Simulation summary

rutile-phase TiO₂ containing 2 Al in place of Ti and 1 vacant O site per 8 formula units, lowest-energy configuration found, (100) film under -2% biaxial strain, space group P1, ideal rutile axes, single domain, 0 K, constant strain; r2SCAN+rVV10 with PBEsol's Born charges and ε∞ (remark: this method missed its lab check; undoped rutile TiO2 comes out much too soft); ΔD/(ε_0 ΔE) normal to the film between E = ±1 MV/cm 31.8; change in out-of-plane polarization from 0 to 1 MV/cm, for the stiffer sign of the field 2.62 μC cm⁻²; out-of-plane energy storage density at 1 MV/cm (stiffer polarity) 1.29 J/cm³
tetragonal Ru₂Al₃ (I4/mmm), Al vacancy, Al 4e site; r2SCAN + defect scattering theory (remark: not checked against measurements); Tr(Δρ_0)/(3c) (c → 0) 31.9 μΩ cm per at.%; a-axis residual resistivity per atomic percent in the dilute limit 13.0 μΩ cm per at.%; c-axis residual resistivity per atomic percent in the dilute limit 69.6 μΩ cm per at.%
gas-phase ligand exchange Ni(EtCp)2 + AlH3 → NiH(EtCp) + AlH2(EtCp); ωB97X-D3(BJ); Δ_rS(298 K, 1 bar) 48.5 J/(mol K); ZPE contribution to the enthalpy of reaction 3.7 kJ/mol
reaction of H₂O with GeH₂F(GeH₃) in water to give H₂ and GeHF(OH)(GeH₃), 1 M undissociated species in pure water, implicit solvent only; ωB97M-V/SMD//B3LYP-D4 (remark: checked against only a few measurements); free-energy change ΔG from reactants to products at 25 °C -18.3 kJ/mol; electronic energy difference ΔE_el (products minus reactants) -7.9 kJ/mol
the reaction SiFCH3* → SiCH3* + F* on Si-terminated PtSi(011) (axes b < a < c); harmonic transition-state theory on RPBE//rev-vdW-DF2; log10 k_f(200 °C) in s⁻¹ 4.0; log10 k_f(300 °C) in s⁻¹ 5.5; log10 k_f(400 °C) in s⁻¹ 6.5; lg(k_rev/s⁻¹) at 300 °C, site-normalised, unit coverages 3.3
m-phase Hf₀.₅Zr₀.₅O₂ with P21/c symmetry, in-plane lattice fixed to the polar phase's (001) plane at +2% biaxial strain, most stable orientation of this phase, one Hf₁₆Zr₁₆O₆₄ special quasirandom structure; HSE06 on r2SCAN+rVV10 geometries (remark: not checked against measurements); offset of the highest occupied level from that of the polar Pca2_1 film, aligned at the anions 0.07 eV; conduction band minimum relative to that of the polar Pca21 film (aligned at the anions) -0.23 eV
4-layer stack of H-MoTe2 in AbA CaC AcA CbC stacking, stacking notation starts at the bottom, capitals mark anions; LDA (remark: not checked against measurements; the LDA lacks long-range dispersion); interlayer binding energy per unit area per interface 14.25 meV Å⁻²
the gas-phase dissociation NbO(OMe)3⁻ → NbO(OMe)2⁻ + OCH3; ωB97M-V//ωB97X-D3(BJ) (remark: not checked against measurements); fragmentation energy at 0 K 3.72 eV